With HSE06, we obtain for Hf4PbGeAs6 [I-42m] an average DOS within approximately ±0.4 eV of the Fermi level of 0.347 states/eV per atom.
With r2SCAN, we obtain for Zn2Hg4Se5Te [P3m1] (under biaxial strain of +3% in the (10-10) plane) a total energy per atom referenced to zero strain of 11.53 meV atom⁻¹ and an average in-plane stress (tensile positive) of 2.225 GPa.
Calculations on LaCd5 [P6/mmm] with WC yield an average DOS within approximately ±0.2 eV of the Fermi level of 0.457 states/eV per atom.
Calculations on Mg2LaCdP3 [P6_3/mmc] with PET-MAD-S 1.6 (machine-learned potential) (remark: without LO-TO splitting) yield an ω_max(Γ) of 379 cm-1.